First-principles data

Q: What does r²SCAN+rVV10 give for orthorhombic ZnBa2TeSe5 (Cmc21, No. 36)?
A: The m*h,∥c is 0.53 m_e, the mh* (∥ a) is 1.2 m_e and the hole eff. mass (b direction) is 2.4 m_e.

Task: estimate the DFT-r2SCAN result for monoclinic ZrCu2TeSe2 (C2/m, No. 12).
Answer: electron mass parallel to the b-axis 0.40 m_e, effective mass of conduction electrons along a direction inclined 16° to the reciprocal lattice vector a* 1.1 m_e and electron effective mass at 16° from the c axis 4.5 m_e